Co grown pseudomorphically on Os(0001) was studied in r²SCAN+rVV10, where its biaxial misfit strain (positive if stretched) (against its own hcp (0001)) equals 10.8 %.

pseudomorphic Ru on Ti(0001) was studied in r²SCAN+rVV10, where its biaxial misfit strain (positive if stretched) (against its own hcp (0001)) equals 8.6 %.